Computed values

We ran HSE06-D3(BJ)//r²SCAN+rVV10 with a ωB97M-V cluster correction on the reaction Y-O-H* + AlMe3 → Y-O-AlMe2* + CH4 (next cycle's ligand exchange; following O-H* + YCp3 → O-Y(C5H5)2* + CpH and then O-Y(C5H5)2* + H2O → O-Y(C5H5)(OH)* + CpH and then O-Y(C5H5)(OH)* + H2O → O-Y(OH)2* + CpH; the grafted Y is bonded to three O and one OH of the surface) on OH-terminated α-cristobalite SiO2(101) with 4.9 OH nm⁻² as single silanols (cell area 1.63 nm²) (remark: r2SCAN+rVV10 missed its lab check on barriers; a surface group had already gained or lost an atom, unlike in the equation; the starting fragment isn't quite the equation's) and found that its energy barrier relative to the adsorbed reactants is 1.37 eV, its energy of the transition state with respect to the infinitely separated reactants is -0.73 eV and its reverse energy barrier from the product state before desorption is 1.78 eV.
We ran ωB97M-V//r²SCAN+rVV10 on the reaction S-H* + Si2Cl6 → S-Si(SiCl3)Cl2* + HCl (first ligand exchange; SiCl3 = trichlorosilyl) on Ge(100)-(2×1), with one SH and one H on each dimer, and every SH on the same side of the row (1.28 nm² cell) (remark: r2SCAN+rVV10 missed its lab check on barriers) and found that its activation barrier relative to the adsorbed state is 0.87 eV, its TS energy vs. separated reactants is 0.39 eV, its energy barrier of the reverse surface reaction, from adsorbed products is 0.30 eV and its overall energy barrier including desorption (largest rise from any state to a later one) is 0.87 eV.
When the etch step (*Si)(*SiH)2SiI + HI(g) → (*Si)(*SiH)SiI2 + *SiH2 (HI breaking the Si-Si chain bond) on H-terminated Si(110) (one H per surface Si atom) (cell area 1.25 nm²) is calculated with rev-vdW-DF2//r²SCAN+rVV10 (remark: r2SCAN+rVV10 missed its lab check on barriers; no saddle was found), the activation barrier relative to the adsorbed reactants is 1.80 eV.
When the reaction O-H* + SiH3(NiPr2) → O-SiH3* + HNiPr2 (first ligand exchange) on OH-covered bixbyite In2O3(111), bridging OH site density 3.4 per nm² (1.78 nm² supercell) is calculated with rev-vdW-DF2//r²SCAN+rVV10 (remark: r2SCAN+rVV10 missed its lab check on barriers; a barrierless path may exist; a lower path may exist; the saddle may be that of another motion), the activation barrier relative to the adsorbed state is 0.45 eV, the TS energy vs. separated reactants is -0.30 eV and the energy barrier of the reverse surface reaction, from adsorbed products is 0.79 eV.
When the etch step *Al + *OH + HI(g) → *Al-I + H2O(g) (HI turning OH into H2O) on amorphous Al2O3 with 7.2 OH per nm² (1.11 nm² cell) is calculated with rev-vdW-DF2//r²SCAN+rVV10 (remark: not checked against measurements; a higher saddle may lie on the way; a lower path may exist; one patch of a glass that a learned potential made; other bonds change too; the saddle covers only a later part of the step; the surface is metastable, as it has a lower form), the reaction barrier with respect to the path's starting point is 0.02 eV and the ETS relative to the separated reactants is -0.47 eV.
We ran rev-vdW-DF2//r²SCAN+rVV10 on the etch step (*N)2(*NH)SiCl + HF(g) + HF(g) → (*N)(*NH)SiClF + *NH + HF(g) (HF breaking the Si-N back bond (to *N), with a second HF as the proton's relay) on β-Si3N4(0001) with 6.0 Cl and 6.0 NH per nm² (1.50 nm² cell) (remark: r2SCAN+rVV10 missed its lab check on barriers; a higher saddle may lie on the way; the saddle covers only a later part of the step) and found that its activation barrier relative to the adsorbed reactants is 1.92 eV and its ETS (relative to separated reactants) is 1.40 eV.
We ran r²SCAN+rVV10 on the reaction H2O → OH* + H* (dissociative adsorption) on uncovered Ti(0001) surface (1.19 nm² supercell) (remark: this method missed its lab check on barriers; r2SCAN+rVV10's magnetism here may be an artefact) and found that its activation barrier relative to the adsorbed state is 0.17 eV, its TS energy vs. separated reactants is -0.53 eV and its backward reaction barrier is 2.98 eV.
We ran RPBE//r²SCAN+rVV10 on the etch step *Ga + *AsH + HF(g) + NH3(g) → *Ga-F + *AsH-H + NH3(g) (HF splitting its H-F bond over Ga and AsH, with NH3 as the proton's relay) on fully OH- and H-capped GaAs(110), with one OH atop each uppermost Ga and one H atop each uppermost As (1.35 nm² supercell) (remark: not checked against measurements; the surface is metastable, as it has a lower form) and found that its activation barrier relative to the adsorbed state is 1.69 eV and its ETS relative to the separated reactants is 0.89 eV.
We ran rev-vdW-DF2//r²SCAN+rVV10 on the etch step (*Ge)(*Si)GeCl2 + H(g) → (*Ge)GeHCl2 + *Si• (H• breaking the Ge-Si back bond, from the Ge side; once the site has reacted with 1 Cl2) on Si0.5Ge0.5(100)-(2×1), with one Cl on each dimer atom (at a site with one Ge that starts bonded to Cl at 2.18, Cl at 2.27, Si at 2.44 and Ge at 2.52 Å, whose 2.44 Å bond breaks, 1.22 nm² cell) (remark: r2SCAN+rVV10 missed its lab check on barriers; a lower path may exist; for an etchant aimed at that atom, though a free one may go elsewhere; includes the strain of a crowded layer; one random arrangement of the alloy; semilocal DFT tends to lower or remove radicals' barriers) and found that its activation barrier relative to the adsorbed reactants is 0.06 eV, its ETS (relative to separated reactants) is -0.01 eV, its ΔE‡_rev is 1.45 eV and its overall reaction barrier, taken as the greatest climb from any state to one after it is 0.06 eV.
When the reaction OH* + EtOH → OEt* + H2O (surface group's replacement) on wurtzite-phase ZnO(0001) ALD starting surface with 5.6 bridging hydroxyls (OH) per nm² (1.08 nm² supercell) is calculated with r²SCAN+rVV10 (remark: not checked against measurements; a barrierless path may exist; a higher saddle may lie on the way; a lower path may exist; the polar slab has an unscreened field; the product isn't quite the equation's; the saddle covers only a later part of the step), the barrier height with respect to the start of the path is 0.11 eV, the TS energy vs. separated reactants is -1.20 eV and the overall energy barrier including desorption (largest rise from any state to a later one) is 1.19 eV.
When the reaction O-BCl2* + H2O → O-BCl(OH)* + HCl (co-reactant's ligand exchange; following O-H* + BCl3 → O-BCl2* + HCl; the grafted B is bonded to two O of the surface) on hydroxylated monoclinic HfO2(-111) surface bearing 2.3 terminal OH and 2.3 bridging OH per nm² (cell area 1.31 nm²) is calculated with RPBE//r²SCAN+rVV10 (remark: r2SCAN+rVV10 missed its lab check on barriers; the barrier may be largely the molecule's release from another site; the reference surface relaxed to a lower form), the energy barrier relative to the adsorbed reactants is 1.22 eV and the energy of the transition state with respect to the infinitely separated reactants is 0.57 eV.